DFT results

DFT (LDA) run on tetragonal CrRh2Sn (I4/mmm) finished: mean atomic volume = 14 Å3/atom
DFT-PBEsol run on trigonal InBP2 (P3m1), biaxial ε∥ = +1.5%, (0001) plane finished: D(E) averaged from about 0.2 eV below to about 0.2 eV above EF = 0.156 states/eV per atom, energy difference ΔE with respect to the unstrained lattice = 3.908 meV per atom, mean in-plane stress σ∥ (positive = tensile) = 2.387 GPa
rev-vdW-DF2 run on cubic Zr5SnN8 (F-43m) finished: ΔHf = -1.4 eV atom⁻¹
optB88-vdW run on tetragonal Ca2Ag5Al2 (P4/mmm) (remark: doubtful) finished: D(E) averaged from about 0.2 eV below to about 0.2 eV above EF = 0.483 states/eV per atom